crystal  space group  method  result
PuS2O9  P-1  r2SCAN shifted to the HSE06 gap  refractive index n at 14° from [010] (λ = 589 nm) 1.72; refractive index at 589 nm at 38° to the c axis 1.75; 589 nm refractive index along an indicatrix axis inclined at 44° to a 1.85
Nb15Rh  Pm-3m  DFT (r2SCAN)  Nb 4d orbital occupancy per atom 4.2; EF-referenced center of mass of the occupied Nb 4d partial DOS -1.72 eV; Rh 4d orbital occupancy per atom 8.1; EF-referenced center of mass of the occupied Rh 4d partial DOS -3.04 eV